DFT results

near-interface Si dangling bond with three Si back-bonds at HfO2/Si(001), 0.7 Å into the Si from interface 2, the lower (001) face of Si against HfO2, total charge -1, reaction: Si-H + H in a bond of the channel → bare Si + H2; HSE06 + transition-state theory with a kT/h prefactor (remark: one path at one site in one model; the atom ends bonded to another, not bare; only one step of a longer route, starting from an intermediate; the products have a lower arrangement; this method missed its lab check); base-10 logarithm of the reverse rate constant (s⁻¹) including zero-point energy at 125 °C 3.1; base-10 logarithm of the reverse rate constant (s⁻¹) including zero-point energy at 400 °C 7.4
amorphous Ga-Zn-O with Ga:Zn = 1:2, Zn atom (neighbours O at 1.85, 1.90, 2.03 and 2.31 Å; nearest metal Zn at 2.82 Å; 2.3 Å from the defect) at an O vacancy (charge +2; the missing O was bonded to 1 Ga and 2 Zn; nearest metals Zn at 2.3 Å, Zn at 2.6 Å, Ga at 2.9 Å, Zn at 3.1 Å and Zn at 3.1 Å); HSE06 ΔSCF on r2SCAN geometries (remark: not checked against measurements; a learned potential made the glass; without the cell's charged background, about 0.2 eV higher per unit of positive charge); zinc 2p core-level binding energy minus its mean value in the film without defects 0.56 eV